DFT results

At the r2SCAN+rVV10 level, the reaction O-H* + Ru(EtCp)2 → O-Ru(EtCp)* + EtCpH (Ru(EtCp)2 = bis(ethylcyclopentadienyl)ruthenium) on hydroxylated m-ZrO$_{2}$($\bar{1}$11) slab carrying 4.5 bridging OH per nm² (1.33 nm² supercell) (remark: not checked against measurements) shows a ΔE$_{rxn}$ (separated reactants → adsorbed products) of 0.19 eV, a ΔE$_{rxn}$ (separated reactants → separated products) of 1.96 eV, a reaction energy from the separated reactants to the separated products, with the surface annealed of 1.25 eV and a byproduct desorption energy, E$_{des}$ of 1.77 eV. At the scalar-relativistic ωB97M-V level, an isolated neutral Te–Bi atom pair (lowest state found, E(AB) − E(A) − E(B)) (remark: not checked against measurements) shows a two-body interaction energy at 0.4 Å separation of 9208.7 eV, a two-body interaction energy at 0.45 Å separation of 6486.6 eV, a two-body interaction energy at 0.5 Å separation of 4730.9 eV, a two-body interaction energy at 0.6 Å separation of 2671.4 eV, a two-body interaction energy at 0.7 Å separation of 1562.9 eV and a two-body interaction energy at 0.8 Å separation of 959.3 eV.